DFT results

ωB97M-V//ωB97X-D3(BJ) predicts that the gas-phase reaction RuO4 + Si(OH)(NH2)3 → RuO3(OSi(NH2)3)(OH) (second reactant: a molecular model of a silanol on nitride; surface modeled: silicon nitride) (remark: not checked against measurements) has an activation enthalpy at 298 K (from separated reactants, singlet path) of 116.5 kJ/mol.
r2SCAN-D4//ωB97X-D3(BJ) gives the gas-phase oxidative addition IrCp(CO) + SiH2Cl2 → Ir(SiH2Cl)CpCl(CO) (remark: the same calculation in ωB97M-V missed its lab check on activation energies; a lower saddle may exist; strong spin-orbit coupling is left out) an activation enthalpy at 298 K (from separated reactants, triplet path) of 8.3 kJ/mol.
r2SCAN-D4//PBE0-D3(BJ) gives the gas-phase reaction BiEt3 + NH3 → BiEt2(NH2) + C2H6 (remark: not checked against measurements; the barrier from the reactants' complex may be much higher) an activation enthalpy at 298 K (one step, from separated reactants) of 164.2 kJ/mol.
ωB97M(2)//PBE0-D3(BJ) gives the gas-phase reaction SnMe(NMe2)3 + HF → SnF(NMe2)3 + CH4 (remark: not checked against measurements; the barrier from the reactants' complex may be much higher) an activation enthalpy at 298 K (one step, from separated reactants) of 89.4 kJ/mol.
optB88-vdW//PBE0-D3(BJ) predicts that the gas-phase reaction Ti(N(CH3)2)3Cp → Ti(CH3NCH2)(N(CH3)2)Cp + HN(CH3)2 (remark: the same calculation in ωB97M-V missed its lab check on main-group barriers; the saddle lies below the separated products) has an activation enthalpy at 298 K (one step) of 111.0 kJ/mol.
CCSD(T)//PBE0-D3(BJ) predicts that the gas-phase reaction Sb(OEt)3 + NH3 → Sb(NH2)(OEt)2 + EtOH (remark: not checked against measurements; the barrier from the reactants' complex may be much higher) has an activation enthalpy at 298 K (one step, from separated reactants) of 75.4 kJ/mol.
ωB97M-V//PBE0-D3(BJ) predicts that the gas-phase reaction cyclo[C(CH2CH3)CH2CH2CH2CH] → cyclo[C(CH2CH3)CHCH2CHCH] + H2 (remark: this method missed its lab check on main-group barriers) has an activation enthalpy at 298 K (one step) of 249.4 kJ/mol.
CCSD(T)//ωB97X-D3(BJ) predicts that the gas-phase reaction CH3C(O)OH + cyclo[OSiH2OSiH2OSiH2] → CH3C(O)OSiH2OSiH2OSiH2OH (second reactant: a molecular model of a siloxane ring of three Si; surface modeled: silica) (remark: not checked against measurements) has an activation enthalpy at 298 K (from separated reactants, singlet path) of 56.2 kJ/mol.